DFT results

PET-OMAD-S (machine-learned potential) gives the Ta-Al compound TaAl3 (Pm-3m) a bulk elastic modulus of 121 GPa. HISS+SOC gives the Ag-Cu compound AgCu (P4/mmm) a bulk elastic modulus of 103 GPa. SevenNet-0 (machine-learned potential) gives Zr3TaNi2 (Fmm2) a bulk elastic modulus of 148 GPa. PBEsol predicts that V2MoN3 (vanadium molybdenum nitride) (R32) has a bulk elastic modulus of 369 GPa. SevenNet-0 (machine-learned potential) predicts that the Al-Ti-Pt compound AlTiPt6 (P4/mmm) has a bulk elastic modulus of 215 GPa. EAM (force field) predicts that ZrPd4Pt4 (Cm) has a bulk elastic modulus of 210 GPa. PET-OMat-S (machine-learned potential) predicts that La2Cu2GeGa (P-6m2) has a bulk elastic modulus of 65 GPa. PET-OMAD-S (machine-learned potential) gives ScNb2B4 (scandium niobium boride) (Immm) a bulk elastic modulus of 217 GPa. EAM (force field) predicts that the Zr-Pt compound Zr3Pt (Pm-3n) has a bulk elastic modulus of 113 GPa. SevenNet-l3i5 (machine-learned potential) predicts that CdPtH6 (cadmium platinum hydride) (R-3) has a bulk elastic modulus of 19 GPa. SevenNet-0 (machine-learned potential) gives Ca2GeO4 (Pbam) a bulk elastic modulus of 125 GPa. PBEsol predicts that ScInS2 (scandium indium sulfide) (R3m) has a bulk elastic modulus of 53 GPa. PBEsol gives Al3Ga3As4Sb2 (Cm) a bulk elastic modulus of 62 GPa. PBEsol gives Be2CdSe3 (beryllium cadmium selenide) (Cc) a bulk elastic modulus of 68 GPa. MEAM (force field) predicts that the Co-Ni-Al compound Co5NiAl2 (I4/mmm) has a bulk elastic modulus of 203 GPa. PET-OMat-S (machine-learned potential) gives the Hf-V-In compound Hf2VIn (P4/mmm) a bulk elastic modulus of 104 GPa. PBEsol predicts that the W-Pd compound WPd2 (Immm) has a bulk elastic modulus of 271 GPa. PBEsol gives Mg2SiTeSe3 (Cm) a bulk elastic modulus of 27 GPa. PET-MAD-S 1.6 (machine-learned potential) predicts that the Y-Au-Cu compound Y2AuCu (P4/mmm) has a bulk elastic modulus of 78 GPa. PBEsol gives the Sr-Au-Zn-Ga compound SrAuZnGa (R3m) a bulk elastic modulus of 55 GPa. SevenNet-l3i5 (machine-learned potential) gives MgNiP (magnesium nickel phosphide) (P-6m2) a bulk elastic modulus of 74 GPa. PET-OMAD-S+D3(BJ) (machine-learned potential) gives TaTe2H (R3m) a bulk elastic modulus of 62 GPa. PET-MAD-S 1.6 (machine-learned potential) predicts that RhPt2Zn (P4/mmm) has a bulk elastic modulus of 213 GPa. PBEsol predicts that BaPtZn (P-6m2) has a bulk elastic modulus of 60 GPa. PBEsol predicts that Y2TeS (R-3m) has a bulk elastic modulus of 82 GPa. PET-OMat-S (machine-learned potential) gives V2WB6 (vanadium tungsten boride) (R-3m) a bulk elastic modulus of 267 GPa. HSE06 predicts that Cu2TlKBrCl3 (P1) has a bulk elastic modulus of 8 GPa. SevenNet-l3i5 (machine-learned potential) predicts that Hf2AlN (hafnium aluminum nitride) (Immm) has a bulk elastic modulus of 123 GPa. PET-OMat-S (machine-learned potential) predicts that TiHf3CN3 (P3m1) has a bulk elastic modulus of 235 GPa. PBEsol gives CoAuSn (I4/mmm) a bulk elastic modulus of 138 GPa. PET-OMat-S (machine-learned potential) gives ZrNiSi2 (zirconium nickel silicide) (P4mm) a bulk elastic modulus of 115 GPa. PBEsol gives Mg3Zn4Te7 (magnesium zinc telluride) (R3m) a bulk elastic modulus of 43 GPa.